| Crystal | Space group | Theory | Result |
|---|---|---|---|
| orthorhombic AlPdZr | Cmcm | r2SCAN | optical dielectric constant (real part, 633 nm) -3.2; Im(ε) at 633 nm 17 |
| cubic CuGa<sub>2</sub> | Fm-3m | r2SCAN | first-neighbor distance r(Cu–Ga) 2.49 Å |
| Ag2IrO5 | C2/c | r2SCAN | average QTAIM atomic volume of Ag 15.2 Å³; average QTAIM atomic volume of Ir 10.5 Å³; average QTAIM atomic volume of O 11.2 Å³ |
| Cu2VO3(AsO4) | Cm | r²SCAN shifted to the HSE06 gap | refractive index extrapolated to infinite wavelength 1.99; high-frequency relative permittivity 3.96; refractive index n (λ = 589 nm) 2.05; Δn (long-wavelength limit) 0.232; Δn(589 nm) 0.259; Abbe number V<sub>d</sub> 20 |
| monoclinic AlInNb<sub>2</sub>Pt<sub>2</sub> | Pm | r2SCAN | energy above the ground-state hull 21 meV/atom; crystal binding energy relative to isolated atoms 5.71 eV per atom; crystallographic density D<sub>x</sub> 10.29 g/cc; E<sub>form</sub> (SOC) -0.682 eV per atom |
| orthorhombic Al<sub>2</sub>InSc<sub>8</sub> | Immm | r2SCAN | worst-axis resistivity scaling figure of merit ρ<sub>0</sub> × λ 104 ×10⁻¹⁶ Ω m² |
| tetragonal AgAl<sub>2</sub>Fe | P4/mmm | r2SCAN | λ at the reflectance dip 550 nm; reflectance at the local minimum of the reflection spectrum 43 % |
| tetragonal Ni<sub>2</sub>NpSi<sub>2</sub> | I4/mmm | r2SCAN | DOS at the Fermi level (SOC included) 0.85 per eV per atom |
| tetragonal GePt<sub>2</sub>SiY | P4/nmm | r2SCAN | optical dielectric constant (real part, 633 nm) -1.6; Im(ε) at 633 nm 11 |
| orthorhombic C<sub>5</sub>H<sub>4</sub>O<sub>3</sub>N<sub>2</sub> | Cmc2<sub>1</sub> | r²SCAN+rVV10 shifted to the HSE06 gap | direct absorption edge (α = 1 μm⁻¹) 4.82 eV; calculated absorption edge offset above E<sub>g</sub> 0.73 eV; direct absorption edge (α = 10 μm⁻¹) 5.14 eV; direct absorption coefficient at 589 nm 0.00 per μm; η<sub>max</sub> of an ideal 0.5 μm thick solar cell (direct transitions only) 0.0 % |
| orthorhombic IrSiSr | Cmce | r2SCAN | optical reflectivity R at 450 nm 36 %; optical reflectivity R at 550 nm 40 %; optical reflectivity R at 633 nm 47 %; optical reflectivity R at 650 nm 48 % |
| YCo2GeB | I4mm | r2SCAN | V/N 13.5 Å³ per atom |